Task: estimate the DFT-PBEsol result for HfZrS2Se2 (P1) (P1 order with 67% unlike pairs).
Answer: ΔE relative to the C2 ordered structure (67% unlike pairs) -0.242 meV/atom

Q: What does r2SCAN+rVV10+SOC give for SeS<sub>2</sub> (selenium disulfide) (C2) (P1 site ordering, fraction of unlike pairs = 67%) (remark: doubtful: it includes the strain energy of another functional's geometry)?
A: The ΔE relative to the C2 ordered structure (67% unlike pairs) is 0.003 meV/atom.

Task: estimate the DFT (LDA) result for GeSiS2Se2 (C2) (C2 order with 50% unlike pairs).
Answer: ΔE relative to the C2 ordered structure (67% unlike pairs) 2.437 meV/atom